{"formula": "γ′-AlPt₃", "case": "same cell size and shape as MnPt₃", "xc": "MACE-MPA-0 (machine-learned potential)", "shear modulus (VRH average) [GPa]": 84.38, "polycrystalline Young's modulus (Hill) [GPa]": 225.2, "elastic stiffness coefficient c11 [GPa]": 300.5, "elastic stiffness coefficient c12 [GPa]": 190.4, "elastic stiffness coefficient c44 [GPa]": 112.3, "Poisson's ratio ν_H in the Hill approximation": 0.335}